polar orthorhombic (Pca21) Hf0.5Zr0.5O2 with C on 1.56% of the anion sites and compensating vacancies on 1.56% of the O sites, stress-free, one quasi-random Hf16Zr16CO62 cell, uniform polarization reversal with the polar and spacer layers swapping roles | r2SCAN meta-GGA (remark: the same calculation in r2SCAN+rVV10 missed its lab check; real films switch at far lower fields) | intrinsic coercive field from the maximum slope of the switching path, forward: 9.4 MV/cm | theoretical intrinsic coercivity from the steepest slope of the polarization-reversal path, backward: 8.2 MV/cm
tin at the Σ9 (114)[1-10] symmetric tilt grain boundary in fcc rhodium, Rh substitutional site, 1.1 Å off the boundary plane, 1 solute/1.23 nm² | r2SCAN meta-GGA (remark: this method missed its lab check) | solute binding energy relative to a substitutional site in bulk Rh, negative if bound: -0.29 eV
free monolayer of h-BN, one impact of a neutral 5 eV O atom, incident along the normal, on a line that passes 0.71 Å from B at the top and 0.73 Å from N at the top, slab at 0 K, at the moment of the greatest force on the projectile | r2SCAN meta-GGA (remark: not checked against measurements; one trajectory, not a mean) | P.E. w.r.t. the resting slab and a non-interacting projectile: 1.89 eV
a-SiO2 surface at a coverage of 4.1 OH/nm², gain peak (mostly the O-C stretch of CH2 bonded to C and O) in the infrared difference spectrum (after less before, reacting groups only, field normal to the surface, 20 cm-1 line width) of the step O-H* + SiMe3(OEt) → O-SiMe2(OEt)* + CH4, 1.5 nm² surface cell | r²SCAN+rVV10 (remark: not checked against measurements; one small patch, and a learned potential made the glass; the product may have lower forms) | ΔIIR gained per cell (equal-height single line): 4.8 km/mol
In-Ga-Zn oxide (amorphous, 1:1:4 metal atomic ratio), O atom (bonded to 1 Ga and 2 Zn; 3.08 Å from the defect) at interstitial H (charge +1; as a hydroxyl; nearest metals Zn at 2.4 Å, Zn at 2.5 Å, Zn at 2.5 Å, Zn at 2.7 Å and In at 3.2 Å) | r2SCAN meta-GGA (remark: not checked against measurements; a learned potential made the glass; without the cell's charged background, about 0.2 eV higher per unit of positive charge; with the core hole its sign may differ) | initial-state ΔBE(O 1s) vs. the O mean in the defect-free film: 0.32 eV | initial-state oxygen 1s core-electron binding energy minus that of the same atom without the defect: 0.24 eV
reaction AlH3(N(CH3)3)* → AlH3* + N(CH3)3* on Al-terminated γ-TiAl(110) precovered with 8.8 Cl per nm², supercell area of 1.37 nm² | harmonic transition-state theory on RPBE//rev-vdW-DF2 (remark: the layer has a lower arrangement that the search missed; the surface itself rearranges; counts from the reactant's rearranged layer; the search may have missed a lower arrangement of the layer; may include a further rebuilding of the surface; the layer is metastable; only an estimate, as no saddle converged; may be too fast, as any rise to the separated fragments isn't counted) | log10 of the probability of reaction per impinging gas molecule at 300 °C, provided the layer does not block it: -5.9
gas-phase reaction [Be(OMe)2]2 → 2 Be(OMe)2 | a collision-limit estimate on r²SCAN-D4//PBE0-D3(BJ) (remark: not checked against measurements) | upper-bound log10 k(p→∞) at 200 °C, with k in s⁻¹: -4.9 | upper-bound log10 k(p→∞) at 300 °C, with k in s⁻¹: -0.4 | upper-bound log10 k(p→∞) at 400 °C, with k in s⁻¹: 2.8
Ti2AlN (P63/mmc, hexagonal), F interstitial, p(HF) = p(H2) = 1 bar, assuming no compound formation | PBEsol on rescaled r²SCAN geometries (remark: not checked against measurements) | base-10 logarithm of the solid solubility of fluorine at 100 °C in atoms per matrix atom: -9.3 | base-10 logarithm of the solid solubility of fluorine at 400 °C in atoms per matrix atom: -7.3 | base-10 logarithm of the solid solubility of fluorine at 800 °C in atoms per matrix atom: -6.3
non-crystalline In-Ga oxide of metal composition In:Ga = 1:2, O atom (bonded to 3 Ga; 3.03 Å from the defect) at an O vacancy (charge 0; the missing O was bonded to 2 In and 2 Ga; nearest metals Ga at 1.5 Å, In at 1.8 Å, In at 2.2 Å, Ga at 2.5 Å and Ga at 3.7 Å) | LAK on r²SCAN geometries (remark: such values missed their lab check; a learned potential made the glass) | ¹⁷O NMR quadrupolar coupling parameter C_Q: 3.85 MHz
Al on Ga's site with added H near the interface of amorphous SiO2 on β-Ga2O3(-201), β-Ga2O3, d = 2.5 Å from interface 1 | r2SCAN meta-GGA (remark: one site in one model; includes a wider rearrangement of the stack; its depth differs with its charge; not checked against measurements) | energy gain on capture of a free H atom (positive if bound) without change of the charge state +2: 3.98 eV
4H-SiC, F–Be defect pair (F_{i}–Be_{Si}), polytype 4H, defect charge -1, local symmetry C1 | r2SCAN meta-GGA | fluorine–carbon bond distance in the defect center: 1.447 angstrom | beryllium–fluorine bond distance in the defect center: 1.538 angstrom | net spin magnetic moment: 0 μ_B
a free-standing (100) film of 6 cation layers cut from polar orthorhombic (Pca21) ZrO2, polar axis c, 1×2 cell, bare, doped with 1 N for O and 1 F for O per 51 Å² cell, dopants in the outermost cation layer | r²SCAN+rVV10 (remark: this method missed its lab check; the doped film is only metastable with the dopants in the middle) | dopant segregation energy ΔE_seg from the middle of the film (negative when favoured): -0.812 eV per N
the reaction CH3CH2I* → CH2CH2I* + H* on Ru(0001) precovered with 9.8 CO per nm², 1.02 nm² cell | RPBE//rev-vdW-DF2 (remark: any barrier to entering the layer is left out; only an estimate, as no saddle converged; further bonds break past the saddle) | transition-state energy relative to the gas-phase reactant: 2.07 eV
gaseous Mo(MeCp)(CO), name: carbonyl(methylcyclopentadienyl)molybdenum | G0W0@ωB97X-D3(BJ)//ωB97X-D3(BJ) (remark: not checked against measurements; a ground state's spin is unsure) | binding energy of the occupied level numbered 13 from the HOMO, degenerate sets counted once: 14.6 eV | binding energy of the occupied level numbered 14 from the HOMO, degenerate sets counted once: 16.9 eV | binding energy of the occupied level numbered 15 from the HOMO, degenerate sets counted once: 17.0 eV | binding energy of the occupied level numbered 16 from the HOMO, degenerate sets counted once: 17.8 eV | binding energy of the occupied level numbered 17 from the HOMO, degenerate sets counted once: 18.2 eV | binding energy of the occupied level numbered 18 from the HOMO, degenerate sets counted once: 21.5 eV
anion-substituted WZ AlN ([As] = 4.17% of anions), mechanically free, Al48N46As2 cell, lowest of the unconstrained pathways found for reversing the polarization of 48 formula units | r2SCAN meta-GGA (remark: not checked against measurements) | energy barrier to polarisation reversal, ΔEb: 91.8 meV per formula unit
Cu (Fm-3m, cubic), Al-Co pair (Al on Cu's site and Co on Cu's site), 108-site cell, d_pair = 3.57 Å, site-to-site distance 3.57 Å, 4 host neighbors in common | PBEsol on rescaled r²SCAN geometries (remark: the same calculation in r2SCAN missed its lab check on indium's pairs in Cu and Ag) | binding energy Eb (positive values indicate an attractive interaction): 0.010 eV